We ran HSE on the (010) ordered Mg0.5Cd0.5Se surface (Cm, No. 8) (thickness t = 10.6 Å) and found that its electron affinity χ is 3.7 eV.
When N substituting for C (site 1 of 2) in Zr5C4O (C2/m) (1 in 12) is calculated with r2SCAN+rVV10+SOC, the electronic density of states near the Fermi level (within about 0.4 eV) is 0.285 states/eV per atom.
We ran HSE on an Ag_Ti center in orthorhombic perovskite TiBaO3 (on 1 of 8 sublattice sites) (remark: doubtful: it includes the strain energy of another functional's geometry) and found that its ΔE_sub is 12.6 eV.
When PdScSi (Pnma, No. 62) is calculated with r²SCAN, the average volume per atom is 17 Å³/atom.
We ran DD-RSH-CAM on a neutral Sc-on-Y antisite (site 1 of 2) in Y3Sc2InN6 (P-3m1) (36-atom cell) and found that its theoretical widest DOS gap near the Fermi level EF is 1.516 eV and its theoretical HOMO-LUMO gap is 1.516 eV.
We ran r²SCAN on Fe3MnScLuC4 (C2, No. 5) and found that its electronic density of states near the Fermi level (within about 0.4 eV) is 0.532 states/eV per atom and its formation energy referenced to the F222 phases of LuScMn4C4 and LuScFe4C4 is -5.378 meV atom⁻¹.
We ran r²SCAN on the (100) InCuAuPt surface (I-4m2, No. 119) (thickness t = 6.0 Å) and found that its vacuum work function is 4.5 eV.
When Co2PtNi2 (C2/m) is calculated with PET-OMat-S (machine-learned potential) (remark: without LO-TO splitting), the highest phonon wavenumber at q = 0 (without LO–TO splitting) is 241 1/cm.